Calculated properties

(103) WTa₂TiP₄ surface [Pmm2, No. 25] | DFT-r2SCAN | surface energy γ: 2.25 J m⁻²
RhAuAl2 [Cmme], (112) surface | DFT-r2SCAN | surface energy γ: 1.59 J m⁻²
(21-1) Pb₈TlCs₈Br₂₃ surface [Cm, No. 8] | r²SCAN+rVV10 (remark: perhaps lowered by a distortion) | surface energy γ: 0.26 J m⁻²
(010) KSi₃As₂P surface [Pbam, No. 55] | DFT-r2SCAN | surface energy γ: 0.32 J m⁻²
(130) Zr₂HfGe surface [P4₂/n, No. 86] | DFT-PBEsol | surface energy γ: 1.97 J m⁻²
lautite (CuAsS) [Pnma], (201) surface | DFT-r2SCAN | surface energy γ: 0.46 J m⁻²
(010) Al₅GaZn₄S₁₂ surface [P1, No. 1] | DFT-r2SCAN | surface energy γ: 0.51 J m⁻²
(101) Zr₂O₃Se surface [P2₁, No. 4] | DFT-r2SCAN | surface energy γ: 0.78 J m⁻²
(211) titanium(IV) nitride surface [Pm-3m, No. 221] | DFT-r2SCAN | surface energy γ: 1.02 J m⁻²
(001) Sn₇Al₅Ti₁₈N₉ surface [Cm, No. 8] | DFT-PBEsol | surface energy γ: 0.58 J m⁻²
Sr6Ga2O8(NH2)F [C2], (100) surface | DFT-r2SCAN | surface energy γ: 0.82 J m⁻²
(1-11) OsHf₁₆Zn₁₅O₄₈ surface [P1, No. 1] | DFT-r2SCAN (remark: perhaps lowered by a distortion) | surface energy γ: 1.61 J m⁻²
(001) ScCsTe₄ surface [P4/nbm, No. 125] | r²SCAN+rVV10 | surface energy γ: 0.36 J m⁻²
(001) tetragonal strontium titanate surface [I4/mcm, No. 140] | DFT-r2SCAN | surface energy γ: 1.25 J m⁻²
V3O [P21/m], (100) surface | DFT-r2SCAN | surface energy γ: 1.77 J m⁻²
(3-2-12) Ga₃Cu₃Ir₇Ti₇Li₃Sb₄ surface [R3, No. 146] | DFT-r2SCAN (remark: may be polar) | surface energy γ: 1.70 J m⁻²
V5Mn4Fe2 [I4/mmm], (112) surface | DFT-r2SCAN | surface energy γ: 2.48 J m⁻²
(302) Ba₃Ge₂Se₂ surface [Amm2, No. 38] | r²SCAN+rVV10 | surface energy γ: 0.44 J m⁻²
(150) NiTh₂N surface [Cmcm, No. 63], nonmagnetic calculation | DFT (LDA) | surface energy γ: 1.37 J m⁻²
(10-18) AlRe₂Ti₃B₄ surface [P6₃/mmc, No. 194] | DFT-r2SCAN | surface energy γ: 2.65 J m⁻²
(12-2) Os₅TaTi₃Ge surface [P2₁/m, No. 11] | DFT-r2SCAN | surface energy γ: 2.64 J m⁻²
(001) AgLuSe₂ surface [Pnma, No. 62] | DFT-r2SCAN (remark: perhaps lowered by a distortion) | surface energy γ: 0.52 J m⁻²
(10-14) SnPbP₄N₈ surface [R3m, No. 160] | r²SCAN+rVV10 (remark: may be polar) | surface energy γ: 1.69 J m⁻²
(100) aluminum antimonate surface [I4₁md, No. 109] | r²SCAN+rVV10 | surface energy γ: 1.62 J m⁻²
(100) FeCoN surface [P4mm, No. 99] | DFT-r2SCAN | surface energy γ: 1.72 J m⁻²
(110) radium carbonate surface [P2₁/m, No. 11] | r²SCAN+rVV10 | surface energy γ: 0.44 J m⁻²
SrLa2Y2Al2SiO12 [I41/acd], (110) surface | DFT-r2SCAN (remark: perhaps lowered by a distortion) | surface energy γ: 1.92 J m⁻²
(311) spinel cadmium chromium selenide surface [Fd-3m, No. 227] | DFT-r2SCAN (remark: may be polar) | surface energy γ: 0.70 J m⁻²
(100) Al₂Fe₅Mn surface [P-4m2, No. 115] | DFT-r2SCAN | surface energy γ: 2.04 J m⁻²
Li2MgZnP2 [I-42d], (110) surface | DFT-r2SCAN | surface energy γ: 0.74 J m⁻²
(201) V₃TlS₆ surface [Cm, No. 8] | DFT-r2SCAN | surface energy γ: 0.23 J m⁻²
(001) La₃BC₂N surface [Cmcm, No. 63] | DFT-r2SCAN | surface energy γ: 1.06 J m⁻²